Relaxed structures from a DFT study of Si on Ga's site at the As core of the perfect 60° dislocation in GaAs (F-43m)

They can include metastable forms and reference structures, such as a clean host or a free molecule. Learned potentials proposed many of the starting structures, and made any amorphous part.

The defect in the dipole's cell (As288Ga287Si, charge +1), relaxed in r2SCAN:
576
Lattice="18.9511 -19.7375 -0.8986 22.6495 19.7375 0.508 0 0 16.0337" pbc="T T T"
As 24.825 -0.435 -0.226
As 23.018 -3.711 0.014
Ga 18.34 -2.88 0
Ga 25.324 -2.872 0.016
Ga 23.182 -6.175 0.142
As 16.103 -3.752 0.089
As 20.639 -16.856 0.211
Ga 23.01 -16.016 0.219
As 23.185 -13.555 0.237
Ga 25.554 -12.779 0.247
As 25.609 -10.286 0.228
Ga 20.926 -9.451 0.224
As 20.874 -6.991 0.165
As 27.959 -6.926 0.207
Ga 16.269 -6.193 0.225
As 30.339 -3.437 0.19
Ga 16.119 -16.031 0.269
As 16.273 -13.577 0.328
Ga 18.575 -12.736 0.268
As 18.622 -10.282 0.268
Ga 27.953 -9.445 0.271
Ga 30.301 -5.994 0.273
As 11.122 -0.624 0.347
Ga 14.068 -9.477 0.387
As 14.011 -7.054 0.391
Ga 11.642 -3.004 0.405
As 11.784 -10.284 0.512
Ga 32.879 -2.738 0.495
Ga 9.47 -6.361 0.616
As 7.16 -7.047 0.724
As 9.467 -3.971 0.737
As 40.442 -0.434 0.658
As 33.506 -0.316 0.737
Ga 35.917 0.448 0.694
As 36.459 2.872 0.839
Ga 5.164 -2.858 0.883
Ga 1.216 0.444 1.041
Ga 32.138 3.972 1.008
Ga 34.443 7.047 0.961
As 5.717 -0.442 1.085
Ga 8.126 0.36 1.075
As 8.826 2.753 1.139
As 29.903 3.111 1.145
As 32.13 6.361 1.061
Ga 27.562 7.075 1.241
Ga 29.813 10.28 1.163
Ga 11.371 3.462 1.276
As 11.318 6.005 1.256
Ga 13.657 6.927 1.331
As 13.659 9.446 1.278
As 27.522 9.496 1.257
Ga 25.329 13.587 1.341
Ga 25.447 3.742 1.414
As 18.408 6.153 1.41
As 25.315 6.187 1.354
Ga 20.715 6.983 1.405
As 20.67 9.444 1.377
Ga 16.005 10.273 1.35
Ga 22.974 10.28 1.352
As 23.026 12.738 1.38
As 16.066 12.761 1.355
Ga 18.427 13.559 1.397
As 25.501 16.041 1.42
As 16.259 2.838 1.47
As 23.213 2.859 1.506
Ga 18.563 3.688 1.495
As 18.626 16.023 1.457
Ga 21.001 16.867 1.464
As 14.443 -0.539 1.56
Ga 16.679 0.39 1.669
Ga 23.622 0.42 1.735
As 21.364 -0.442 1.753
As 28.277 -0.359 1.775
As 19.521 -3.716 2.027
Ga 21.798 -2.884 1.988
As 26.607 -3.66 2.064
Ga 14.931 -2.93 2.072
Ga 28.951 -2.772 2.122
Ga 30.271 0.904 2.069
Ga 19.53 -16.019 2.224
Ga 22.035 -12.729 2.243
As 22.092 -10.266 2.23
Ga 24.424 -9.459 2.223
As 17.42 -7.01 2.23
As 24.391 -6.983 2.161
Ga 19.699 -6.17 2.161
Ga 26.718 -6.14 2.187
As 17.198 -16.879 2.259
As 19.707 -13.561 2.263
Ga 15.179 -12.725 2.347
As 29.119 -10.319 2.296
Ga 17.482 -9.456 2.278
As 31.478 -6.887 2.309
As 15.197 -10.29 2.376
Ga 12.866 -6.257 2.409
As 12.743 -3.841 2.392
Ga 10.636 -9.514 2.536
Ga 33.856 -6.121 2.455
As 34.019 -3.636 2.505
As 10.608 -7.113 2.594
Ga 36.456 -2.86 2.568
As 36.978 -0.429 2.684
Ga 39.361 0.424 2.673
Ga 6.069 -6.212 2.754
Ga 8.451 -3.094 2.79
Ga 32.575 0.732 2.786
As 6.153 -3.779 2.857
Ga 35.461 3.794 2.863
As 35.538 6.217 2.945
As 2.274 -0.414 3.046
As 33.171 3.089 2.981
As 9.037 -0.727 3.086
Ga 4.647 0.441 3.084
As 5.201 2.866 3.109
Ga 7.646 3.623 3.142
Ga 30.995 7.117 3.088
As 30.963 9.52 3.145
Ga 28.761 3.904 3.167
As 7.76 6.111 3.162
As 28.718 6.312 3.227
Ga 10.139 6.892 3.238
As 12.672 2.711 3.318
As 24.112 9.455 3.348
Ga 12.489 10.32 3.261
Ga 26.392 10.303 3.278
As 26.422 12.74 3.328
Ga 13.15 0.244 3.446
As 26.599 2.912 3.424
Ga 14.995 3.642 3.429
As 14.882 6.126 3.358
As 21.884 6.159 3.414
Ga 17.211 6.969 3.4
Ga 24.162 7.006 3.362
As 17.181 9.445 3.364
Ga 19.51 10.265 3.381
As 19.572 12.731 3.399
Ga 21.9 13.565 3.395
Ga 24.43 16.891 3.441
As 19.768 2.857 3.524
Ga 22.043 3.703 3.495
As 22.097 16.024 3.459
As 17.894 -0.444 3.723
Ga 20.158 0.41 3.715
Ga 27.045 0.496 3.727
As 24.825 -0.436 3.782
As 23.018 -3.713 4.022
Ga 18.336 -2.878 4.007
Ga 25.324 -2.873 4.025
As 16.098 -3.75 4.095
As 20.641 -16.857 4.218
Ga 23.018 -16.02 4.215
As 23.187 -13.556 4.245
As 25.608 -10.277 4.24
Ga 20.926 -9.451 4.232
As 20.874 -6.991 4.173
As 27.96 -6.922 4.217
Ga 16.265 -6.191 4.233
Ga 23.183 -6.177 4.151
As 30.34 -3.435 4.199
Ga 16.12 -16.032 4.277
As 16.274 -13.577 4.336
Ga 25.55 -12.765 4.26
Ga 18.577 -12.738 4.275
As 18.622 -10.282 4.276
Ga 27.954 -9.44 4.281
Ga 30.302 -5.992 4.282
Ga 14.065 -9.474 4.394
As 14.007 -7.05 4.397
Ga 11.642 -3.013 4.421
As 11.128 -0.64 4.38
As 11.781 -10.28 4.519
Ga 32.881 -2.737 4.503
Ga 9.47 -6.366 4.629
As 7.16 -7.049 4.733
As 40.43 -0.434 4.672
As 33.509 -0.316 4.745
Ga 35.921 0.447 4.701
As 9.469 -3.981 4.75
As 36.46 2.872 4.846
Ga 5.163 -2.856 4.885
Ga 32.138 3.972 5.017
Ga 34.442 7.05 4.969
As 5.711 -0.441 5.084
Ga 8.133 0.336 5.077
Ga 1.197 0.446 5.055
As 8.823 2.744 5.146
As 32.13 6.362 5.069
As 29.903 3.112 5.153
Ga 27.562 7.074 5.249
Ga 29.812 10.28 5.172
Ga 11.358 3.458 5.279
As 11.317 6.005 5.262
Ga 13.654 6.927 5.338
As 13.659 9.446 5.286
As 27.521 9.495 5.266
Ga 25.328 13.587 5.348
Ga 25.447 3.741 5.422
As 18.407 6.153 5.418
As 25.314 6.187 5.362
Ga 20.714 6.982 5.413
As 20.67 9.444 5.386
Ga 16.004 10.273 5.359
Ga 22.973 10.28 5.36
As 23.026 12.738 5.389
As 16.065 12.761 5.364
Ga 18.425 13.558 5.406
As 25.5 16.04 5.428
As 16.255 2.837 5.475
As 23.212 2.858 5.514
Ga 18.559 3.688 5.503
As 18.623 16.023 5.467
Ga 20.996 16.866 5.474
As 14.437 -0.538 5.568
Ga 16.672 0.389 5.681
Ga 23.62 0.419 5.742
As 21.363 -0.443 5.76
As 28.277 -0.359 5.784
As 19.519 -3.716 6.034
Ga 21.796 -2.884 5.995
As 26.607 -3.66 6.073
Ga 14.932 -2.926 6.082
Ga 28.951 -2.772 6.131
Ga 30.272 0.904 6.074
Ga 19.53 -16.019 6.229
Ga 22.035 -12.73 6.249
As 22.092 -10.267 6.238
Ga 24.424 -9.46 6.237
As 17.419 -7.01 6.236
As 24.391 -6.983 6.173
Ga 19.698 -6.17 6.168
Ga 26.718 -6.14 6.197
As 17.197 -16.879 6.268
As 19.707 -13.561 6.272
As 29.119 -10.319 6.305
Ga 17.481 -9.456 6.285
As 31.478 -6.887 6.318
Ga 15.178 -12.724 6.354
As 15.196 -10.289 6.383
Ga 12.868 -6.261 6.421
As 12.748 -3.847 6.404
Ga 10.636 -9.515 6.548
Ga 33.856 -6.121 6.464
As 34.018 -3.636 6.515
As 10.609 -7.114 6.608
Ga 36.455 -2.86 6.578
As 36.977 -0.429 6.696
Ga 39.359 0.424 6.688
Ga 6.07 -6.21 6.76
Ga 8.456 -3.092 6.797
Ga 32.575 0.731 6.792
As 6.157 -3.777 6.86
Ga 35.462 3.793 6.87
As 33.172 3.088 6.989
As 35.538 6.216 6.95
As 9.042 -0.724 7.112
As 2.27 -0.414 7.053
Ga 4.64 0.443 7.075
As 5.198 2.867 7.113
Ga 7.644 3.624 7.138
Ga 30.995 7.117 7.097
Ga 28.761 3.905 7.175
As 7.759 6.111 7.17
As 28.718 6.312 7.236
Ga 10.138 6.892 7.243
As 30.964 9.519 7.154
As 12.668 2.709 7.321
Ga 12.489 10.32 7.269
Ga 26.393 10.304 7.286
As 26.423 12.741 7.335
As 26.599 2.913 7.432
Ga 14.992 3.64 7.435
As 14.88 6.124 7.365
As 21.884 6.159 7.422
Ga 17.21 6.968 7.409
Ga 24.162 7.006 7.37
As 17.181 9.444 7.372
As 24.112 9.455 7.356
Ga 19.51 10.264 7.39
As 19.572 12.73 7.407
Ga 21.9 13.565 7.403
Ga 24.429 16.89 7.446
Ga 13.142 0.242 7.457
As 19.768 2.857 7.531
Ga 22.042 3.703 7.503
As 22.096 16.024 7.468
As 17.896 -0.445 7.731
Ga 20.159 0.41 7.724
Ga 27.045 0.497 7.735
As 24.825 -0.435 7.79
As 23.017 -3.711 8.03
Ga 18.338 -2.879 8.016
Ga 25.323 -2.872 8.033
As 16.1 -3.751 8.103
As 20.637 -16.856 8.226
Ga 23.007 -16.017 8.212
Ga 20.925 -9.451 8.24
As 20.874 -6.991 8.181
As 27.959 -6.926 8.226
Ga 16.267 -6.192 8.241
Ga 23.182 -6.175 8.159
As 30.339 -3.437 8.208
Ga 16.12 -16.031 8.285
As 16.272 -13.577 8.343
As 23.185 -13.556 8.253
Ga 25.553 -12.781 8.274
Ga 18.575 -12.737 8.282
As 18.621 -10.282 8.284
As 25.609 -10.287 8.253
Ga 27.953 -9.446 8.291
Ga 30.301 -5.995 8.291
Ga 14.067 -9.476 8.403
As 14.01 -7.052 8.407
Ga 11.65 -3.016 8.43
As 11.127 -0.645 8.415
As 11.784 -10.286 8.526
Ga 32.879 -2.738 8.512
Ga 9.47 -6.363 8.642
As 7.161 -7.048 8.739
As 40.437 -0.434 8.685
Ga 35.917 0.448 8.711
As 9.472 -3.974 8.762
As 33.506 -0.316 8.754
Ga 5.162 -2.86 8.883
As 36.459 2.872 8.855
Ga 32.138 3.971 9.025
Ga 34.443 7.045 8.977
As 5.701 -0.441 9.083
Ga 1.21 0.445 9.069
Ga 8.102 0.354 9.072
As 8.817 2.747 9.149
As 32.131 6.36 9.077
As 29.903 3.11 9.161
Ga 29.814 10.279 9.18
Ga 11.362 3.46 9.282
As 11.316 6.003 9.268
Ga 13.655 6.925 9.345
Ga 27.562 7.075 9.257
As 13.658 9.444 9.294
As 27.522 9.496 9.274
Ga 25.447 3.742 9.43
As 18.407 6.152 9.426
As 25.315 6.188 9.37
Ga 20.714 6.982 9.421
As 20.67 9.444 9.394
Ga 16.004 10.272 9.367
Ga 22.974 10.28 9.368
As 23.026 12.738 9.397
As 16.065 12.76 9.372
Ga 18.425 13.558 9.415
Ga 25.329 13.586 9.355
As 25.5 16.041 9.434
As 16.257 2.834 9.48
As 23.213 2.859 9.522
Ga 18.561 3.687 9.51
As 18.624 16.023 9.476
Ga 20.999 16.867 9.484
As 14.442 -0.544 9.573
Ga 16.676 0.387 9.689
As 21.365 -0.442 9.768
As 28.276 -0.359 9.792
Ga 23.622 0.42 9.751
As 19.521 -3.716 10.042
Ga 21.798 -2.883 10.004
As 26.606 -3.66 10.081
Ga 14.938 -2.93 10.091
Ga 28.951 -2.772 10.139
Ga 30.271 0.904 10.084
Ga 19.528 -16.016 10.238
As 22.091 -10.267 10.247
Ga 24.423 -9.458 10.243
As 17.42 -7.011 10.245
As 24.39 -6.982 10.18
Ga 19.699 -6.171 10.177
Ga 26.717 -6.141 10.205
As 17.196 -16.878 10.276
As 19.705 -13.56 10.28
Ga 22.033 -12.731 10.257
As 29.117 -10.329 10.315
Ga 17.482 -9.457 10.293
As 31.476 -6.892 10.327
Ga 15.178 -12.725 10.363
As 15.197 -10.291 10.392
Ga 12.871 -6.262 10.431
As 12.751 -3.846 10.416
Ga 33.854 -6.123 10.472
As 34.017 -3.638 10.523
Ga 10.639 -9.524 10.553
As 10.615 -7.124 10.611
Ga 36.453 -2.86 10.587
As 36.974 -0.429 10.704
Ga 39.356 0.425 10.695
Ga 6.074 -6.215 10.768
Ga 8.458 -3.096 10.81
Ga 32.574 0.732 10.802
As 6.161 -3.776 10.859
Ga 35.462 3.793 10.879
As 33.172 3.088 10.998
As 35.538 6.215 10.96
As 9.066 -0.693 11.136
As 2.289 -0.413 11.074
Ga 4.66 0.454 11.078
As 5.178 2.874 11.119
Ga 7.619 3.587 11.139
Ga 30.996 7.115 11.105
Ga 28.761 3.904 11.183
As 7.76 6.082 11.19
As 28.718 6.311 11.244
As 30.964 9.518 11.162
As 12.68 2.706 11.319
Ga 10.135 6.878 11.252
Ga 12.487 10.314 11.278
Ga 26.394 10.304 11.294
As 26.425 12.743 11.343
As 26.599 2.912 11.44
Ga 15.006 3.641 11.444
As 14.882 6.122 11.373
As 21.885 6.16 11.43
Ga 17.212 6.968 11.417
Ga 24.163 7.007 11.379
As 17.181 9.444 11.38
As 24.113 9.457 11.364
Ga 19.511 10.265 11.398
As 19.573 12.731 11.416
Ga 21.902 13.565 11.411
Ga 13.161 0.246 11.462
As 19.77 2.857 11.539
Ga 22.044 3.704 11.511
As 22.1 16.025 11.478
Ga 24.434 16.89 11.455
As 17.901 -0.446 11.738
Ga 20.163 0.411 11.732
Ga 27.045 0.496 11.743
As 24.825 -0.435 11.798
As 23.018 -3.711 12.039
Ga 18.341 -2.88 12.025
Ga 25.323 -2.872 12.041
As 16.104 -3.753 12.112
As 20.635 -16.853 12.236
Ga 23.005 -16.016 12.233
Ga 20.925 -9.451 12.249
As 20.874 -6.991 12.189
As 27.959 -6.926 12.233
Ga 23.182 -6.175 12.168
As 30.338 -3.438 12.216
Ga 16.119 -16.031 12.294
As 23.183 -13.555 12.262
Ga 25.549 -12.773 12.277
Ga 18.575 -12.736 12.292
As 18.621 -10.282 12.293
As 25.607 -10.283 12.257
Ga 27.953 -9.446 12.298
Ga 16.27 -6.194 12.25
Ga 30.301 -5.995 12.299
As 16.272 -13.577 12.353
Ga 14.068 -9.478 12.412
As 14.012 -7.055 12.416
Ga 11.654 -3.02 12.445
As 11.151 -0.634 12.442
As 11.784 -10.285 12.537
Ga 32.879 -2.738 12.52
Ga 9.476 -6.383 12.641
As 7.161 -7.05 12.749
As 40.433 -0.433 12.69
Ga 35.916 0.448 12.719
As 9.481 -3.995 12.756
As 33.505 -0.317 12.763
Ga 5.193 -2.873 12.894
As 36.459 2.872 12.864
Ga 32.138 3.971 13.034
Ga 34.443 7.046 12.986
As 5.778 -0.409 13.099
Si 8.152 0.279 13.097
Ga 1.202 0.448 13.075
As 32.131 6.36 13.086
As 8.784 2.652 13.158
As 29.903 3.111 13.17
Ga 29.813 10.277 13.188
Ga 11.411 3.434 13.303
As 11.307 5.983 13.28
Ga 27.563 7.074 13.266
As 13.655 9.437 13.303
As 27.522 9.495 13.282
Ga 25.447 3.742 13.439
As 18.409 6.153 13.435
As 25.314 6.187 13.379
Ga 13.655 6.914 13.355
Ga 20.716 6.984 13.43
As 20.672 9.446 13.402
Ga 16.002 10.268 13.376
Ga 22.976 10.283 13.376
As 23.031 12.742 13.405
As 16.063 12.757 13.38
Ga 18.425 13.557 13.423
Ga 25.336 13.591 13.364
As 25.514 16.051 13.442
As 16.261 2.836 13.491
As 23.213 2.859 13.531
Ga 18.564 3.688 13.519
As 18.624 16.022 13.484
Ga 20.998 16.866 13.491
As 14.45 -0.543 13.581
Ga 16.684 0.388 13.696
As 21.366 -0.442 13.778
As 28.276 -0.359 13.8
Ga 23.622 0.42 13.759
Ga 21.798 -2.883 14.013
As 19.522 -3.716 14.052
As 26.606 -3.66 14.09
Ga 14.94 -2.931 14.099
Ga 28.951 -2.772 14.148
Ga 30.27 0.904 14.093
As 24.39 -6.982 14.188
Ga 19.7 -6.171 14.186
Ga 26.717 -6.141 14.213
As 17.196 -16.878 14.285
Ga 19.528 -16.016 14.25
As 19.705 -13.559 14.289
Ga 22.033 -12.73 14.268
As 22.091 -10.267 14.255
As 29.118 -10.328 14.32
Ga 17.482 -9.457 14.303
Ga 24.423 -9.458 14.25
As 17.421 -7.011 14.255
As 31.477 -6.891 14.334
Ga 15.179 -12.725 14.372
As 15.198 -10.291 14.401
Ga 12.871 -6.266 14.438
As 12.755 -3.85 14.426
Ga 33.855 -6.123 14.48
As 34.017 -3.637 14.531
Ga 10.638 -9.52 14.564
As 10.613 -7.119 14.623
Ga 36.454 -2.86 14.595
As 36.975 -0.429 14.712
Ga 39.356 0.425 14.703
Ga 6.066 -6.221 14.777
Ga 8.448 -3.136 14.789
Ga 32.573 0.732 14.811
As 6.147 -3.784 14.885
Ga 35.461 3.793 14.888
As 33.171 3.088 15.006
As 35.538 6.215 14.969
As 8.998 -0.742 15.091
As 2.301 -0.412 15.059
Ga 4.677 0.455 15.119
As 5.183 2.877 15.139
Ga 30.996 7.116 15.113
Ga 7.623 3.591 15.172
Ga 28.761 3.904 15.192
As 7.761 6.086 15.176
As 30.964 9.519 15.171
As 28.718 6.312 15.253
Ga 10.137 6.88 15.263
Ga 12.487 10.314 15.286
Ga 26.392 10.301 15.303
As 12.687 2.704 15.354
As 26.599 2.913 15.449
As 14.884 6.125 15.384
As 21.884 6.159 15.439
Ga 17.213 6.969 15.425
Ga 24.162 7.005 15.387
As 17.182 9.445 15.389
As 24.112 9.455 15.373
Ga 19.512 10.265 15.406
As 19.574 12.731 15.423
As 26.42 12.738 15.353
Ga 21.903 13.566 15.419
Ga 13.17 0.24 15.472
As 19.77 2.858 15.549
Ga 15.009 3.644 15.455
Ga 22.044 3.703 15.52
As 22.104 16.026 15.483
Ga 24.439 16.892 15.463
As 17.901 -0.445 15.748
Ga 20.163 0.411 15.741
Ga 27.045 0.496 15.752
